first-order saddle point on the gas-phase ligand-exchange pathway from TaCl5 + Ga(CH3)3 to Ta(CH3)Cl4 + Ga(CH3)2Cl, singlet pathway, elementary step 1 of 2 by ωB97X-D3(BJ) => Ta-Cl distance (bond that the reaction breaks) 2.34 Å, Ta-Cl Mayer bond order (bond that the reaction breaks) 1.02, Ga-C distance (bond that the reaction breaks) 1.99 Å, Ga-C Mayer bond order (bond that the reaction breaks) 0.99, Ta-C distance (bond that the reaction forms) 3.87 Å, Ta-C Mayer bond order (bond that the reaction forms) 0.04